Computed values

zinc-blende InP, P-on-In antisite (P_In), charge +2, atom: P with 4 P at 2.25 Å, part of the defect | r2SCAN ΔSCF (remark: such values missed their lab check, which had only other elements; one k-point can split like atoms by about 0.3 eV) | ΔE_B(P 2p) relative to the perfect crystal 3.77 eV | initial-state P 2p binding-energy shift with respect to the pristine crystal 3.63 eV | final-state relaxation contribution to the P 2p BE shift from the perfect-lattice value 0.14 eV
4H-SiC (P63mc), P on C's site next to a vacancy of C, 4H polytype, charge -1, on the C site with 4 Si at 1.88 to 1.90 Å, atom: P with 4 Si at 2.15 to 2.28 Å, part of the defect | HSE06 ΔSCF on r2SCAN geometries (remark: such values missed their lab check, which had only other elements) | P 2p core-level binding energy shift relative to substitutional P on the Si site in charge state +1 -4.30 eV
β-Si3N4, P-on-N substitution (P_N), charge +2, on the N site with 3 Si at 1.73 Å, atom: P with 1 N at 1.85 Å and 3 Si at 2.19 Å, part of the defect | r2SCAN ΔSCF (remark: such values missed their lab check, which had only other elements) | P 2p core-level binding energy shift relative to substitutional P on the Si site in charge state +1 -3.02 eV | initial-state contribution to the P 2p core-level shift relative to substitutional P on the Si site in charge state +1 -2.54 eV | P 2p XPS shift due to final-state effects (referenced to phosphorus substituting for silicon in the +1 charge state) -0.48 eV
diamond-cubic Ge (Fd-3m), As on Ge's site next to P on Ge's site, at the measured lattice, charge 0, atom: P with 3 Ge at 2.33 to 2.34 Å, part of the defect | PBEsol ΔSCF on r2SCAN geometries (remark: such values missed their lab check, which had only other elements; one k-point can split like atoms by about 0.3 eV; less sure, as charge may have moved towards the hole) | P 2p core-level binding energy shift relative to substitutional P on the Ge site in charge state +1 -1.30 eV
cubic GaP, missing P atom (v_P), charge -1, atom: P with 4 Ga at 2.35 to 2.38 Å, 3.9 Å from the defect | HSE06 ΔSCF on r2SCAN geometries (remark: such values missed their lab check, which had only other elements) | ΔE_B(P 2p) relative to the perfect crystal -0.45 eV
α-quartz SiO2, P-N pair (P_Si–N_O), charge 0, atom: P with 1 N at 1.52 Å and 3 O at 1.57 to 1.58 Å, part of the defect | HSE06 ΔSCF on r2SCAN geometries (remark: such values missed their lab check, which had only other elements) | P 2p core-level binding energy shift relative to substitutional P on the Si site in charge state +1 -2.72 eV